Calculated properties

Within scalar-relativistic r2SCAN, a single gas-phase pair of neutral Ge and Pb atoms (lowest-energy state found, μ > 0 for Pb(δ+) polarity) is found to have a dipole moment (2.4 Å apart) of 1.09 D.